- SiSSe (P3m1), sheet, 3 layers: r2SCAN+D3(BJ) (remark: doubtful) electron affinity 5.73 eV
- PtS<sub>2</sub>, 2D form: revPBE electron affinity 4.49 eV